DFT results

Compound, Symmetry, System, Theory, Result
ordered CdTe0.25Se0.75, "Pmm2, No. 25", Sb_{Te} defect, "the study of a defect (r2SCAN+rVV10, along one configuration coordinate)", defect emission linewidth (FWHM) at T = 300 K 0.27 eV; defect Huang-Rhys factor S 14.2
Zn(N3)2, P21/c, Na on Zn's site, "the study of a defect (r2SCAN+rVV10, along one configuration coordinate)", defect emission linewidth (FWHM) at T = 300 K 0.90 eV; defect Huang-Rhys factor S 460.4
In2Se5, C2/m, Ca on In's site, "the study of a defect (r2SCAN+rVV10, along one configuration coordinate)", defect emission linewidth (FWHM) at T = 300 K 0.27 eV; defect Huang-Rhys factor S 10.4
NiSi64, R-3m, Rh on Si's site, "the study of a defect (r2SCAN, along one configuration coordinate)", defect emission linewidth (FWHM) at T = 300 K 0.23 eV; defect Huang-Rhys factor S 6.0
Cu2GeO3, "Cc, No. 9", In_{Ge} defect, "the study of a defect (r2SCAN, along one configuration coordinate)", defect emission linewidth (FWHM) at T = 300 K 0.19 eV
marcasite iron ditelluride, -, Ag_{Fe} defect, "the study of a defect (r2SCAN, along one configuration coordinate)", defect emission linewidth (FWHM) at T = 300 K 0.12 eV
ordered Mg0.8Cd0.2Se, "P3m1, No. 156", P_{Se} defect, "the study of a defect (r2SCAN+rVV10, along one configuration coordinate)", defect emission linewidth (FWHM) at T = 300 K 0.34 eV; defect Huang-Rhys factor S 11.5
GeNb2O6, "C2/c, No. 15", Hf_{Nb} defect, "the study of a defect (r2SCAN, along one configuration coordinate)", defect emission linewidth (FWHM) at T = 300 K 0.59 eV; defect Huang-Rhys factor S 14.6
monoclinic Cu2SiS3, -, Rh_{Si} defect, "the study of a defect (r2SCAN, along one configuration coordinate)", defect emission linewidth (FWHM) at T = 300 K 0.16 eV
AgGaTeS, "Cc, No. 9", Sb_{Te} defect, "the study of a defect (r2SCAN+rVV10, along one configuration coordinate)", defect emission linewidth (FWHM) at T = 300 K 0.22 eV; defect Huang-Rhys factor S 7.1
ordered BeSiAs1.5P0.5, "C2, No. 5", Cr_{Si} defect, "the study of a defect (r2SCAN, along one configuration coordinate)", defect emission linewidth (FWHM) at T = 300 K 0.23 eV; defect Huang-Rhys factor S 5.4
hafnium carbodiimide (Hf(CN2)2), "Pbcn, No. 60", Sc_{Hf} defect, "the study of a defect (r2SCAN, along one configuration coordinate)", defect emission linewidth (FWHM) at T = 300 K 0.56 eV; defect Huang-Rhys factor S 8.9